Computed values

We ran r2SCAN with HSE06 band edges on a vacancy on the S sublattice (V_S) in KAg₅S₃ in P-62c, hexagonal (Wyck. 6h, x/a = 0.09, y/b = 0.87, z/c = 0.25) (remark: further charges may be stable) and found that its number of unpaired electrons (q = +1) is 1 and its number of unpaired electrons (q = 0) is 0.00.
We ran r2SCAN+rVV10 with HSE06 band edges on an interstitial H atom (Hᵢ) in scandium(III) telluride (Sc₂Te₃) in Fddd, orthorhombic and found that its (+1/-1) level relative to the valence band maximum is 0.31 eV and its (+1/-1) level's depth below the conduction band minimum is 0.29 eV.
When a C-on-Si antisite defect (C_Si) in 4H-silicon carbide in P6₃mc, hexagonal is calculated with hybrid DFT (HSE06) (remark: shallow levels aren't counted), the charge state with the lowest formation energy at every E_F in the gap is 0 e.
We ran DFT (r2SCAN) on the (110) face of Y₅Ge₆ in Cmmm, orthorhombic (terminated by Ge over Y, Ge and Y) and found that its out-of-plane displacement of outer germanium atoms (positive away from the slab centre) is 0.01 Å.